First-principles data

compound, symmetry, system, lab value, functional, remark, result
Cl7 Ge1 Lu1, "P3̄, trigonal", -, -, HSEsol, -, magnetic moment 0.00 μB per atom
Tl2AgVCl6, C2/m, -, -, r2SCAN+U, -, formation energy -1.21 eV per atom
As9 Ce2 Ni2 Sn7, "P3̄m1, trigonal", -, -, r²SCAN, -, volume 23.6 Å³ per atom
aluminum hydroxide (Al(OH)₃), "R3c, rhombohedral", -, "Al(OH)3 (gibbsite, P21/c): density = 2.4 g/cm³ (specific gravity)", r2SCAN+D4, -, density 2.74 g/cm³; energy above competing phases 26 meV/atom
La1 Nb3 O6, "Immm, orthorhombic", -, -, r²SCAN, -, formation energy -2.86 eV per atom
F1 Ir1 O1, "Pmn2₁, orthorhombic", -, -, r²SCAN, -, calculated least direct gap 1.10 eV
B1 Ir3 Zr1, "Pm3̄m, cubic", -, -, PBE, -, density 15.52 g/cm³; cohesive energy 7.47 eV/atom; states at Fermi level 0.08 per eV per atom
Co2 Mn2 S5 Zn1, "P3m1, trigonal", -, -, r2SCAN+rVV10, -, largest atomic moment 4.04 μB; magnetisation 0.00 T; lead of parallel spins over the best other order -208 meV per magnetic atom
O11 Ti8, "P1, triclinic", -, -, r2SCAN+U, the magnetic order is undecided, largest atomic moment 0.97 μB; magnetisation 0.00 T; lead of parallel spins over the best other order -73.8 meV per magnetic atom
Au1 F1 Hg2 Se2, "C2/m, monoclinic", -, -, r2SCAN+D4, -, magnetic moment 0.00 μB per atom
MnI2·2H2O, Pmmm, -, -, r2SCAN+rVV10, -, volume 22.3 Å³ per atom
Ag1 Au2 K1 Se2, "C2/m, monoclinic", -, -, HSE06, -, formation energy -0.52 eV per atom
Li4 Pr1 Sb3 Zn1, "R3m, rhombohedral", element: Li, -, r2SCAN+rVV10, -, mean voltage of filling it with Li 0.32 V
H1 Mo1, "P6₃/mmc, hexagonal", -, -, r²SCAN, -, formation energy 0.01 eV per atom
Rh1 Sb1 Th1, "F4̄3m, cubic", -, -, PBE, -, volume 25.3 Å³ per atom
spinel cadmium indium selenide, -, -, "CdIn2Se4 (tetragonal pseudocubic, P-42m): density = 5.54 g/cm³", r2SCAN+rVV10, -, density 5.92 g/cm³; energy above competing phases -21 meV/atom; cohesive energy 3.20 eV/atom